Compound & Space group & Case & Method & Ionization potential [eV] \\
\hline
trigonal In$_3$AlAs$_4$ & P3m1, #156 & (11$\bar{2}$0) surface plane, t$_{film}$ = 4.2 Å & r2SCAN+rVV10 & 5.7 \\